compound; space group; system; functional; bulk modulus [GPa]
ZnHg4Se2Te3; I-4m2; -; Stillinger-Weber (force field); 47
tetragonal intermetallic Hf2TaVCr8; P-4m2, tetragonal; -; DFT-r2SCAN; 226
rhombohedral intermetallic NbPd2Au; R-3m, rhombohedral; -; PET-MAD-S 1.6 (machine-learned potential); 142
orthorhombic lanthanum nickel gallium silicide LaNiGaSi; Cmcm, orthorhombic; -; DFT-HSE06; 99
orthorhombic rubidium lithium zirconium sulfide Rb2Li2ZrS4; C222, orthorhombic; -; DFT-PBEsol; 19
TaRuFeIn; F-43m; -; vdW-DF3-opt2; 224
Hf3B2; P4/mbm; on the lattice of Ta3B2; DFT-HSE06; 283
cubic strontium calcium oxide Sr3CaO; Pm-3m, cubic; -; DFT-PBEsol; 28
orthorhombic hafnium niobium antimonide Hf2NbSb; Ama2, orthorhombic; -; PET-OMAD-S (machine-learned potential); 125
hexagonal Ti3CrC2N2; P-6m2, hexagonal; -; MACE-MPA-0 (machine-learned potential); 275
orthorhombic intermetallic ScZnAlSn; Pmmm, orthorhombic; -; HSE12s; 76
monoclinic silver antimonide Ag4Sb; C2/m, monoclinic; -; PET-MAD-S 1.6 (machine-learned potential); 85
LaCu3Al2; P6/mmm; -; DFT-PBEsol; 100
tetragonal titanium platinum nickel germanide TiPtNi2Ge2; P4mm, tetragonal; -; DFT-HSE06; 179
Co3CuN; Pm-3m; -; PET-OMat-S (machine-learned potential); 183
trigonal scandium silver selenide ScAgSe2; P3m1, trigonal; -; DFT-PBEsol; 68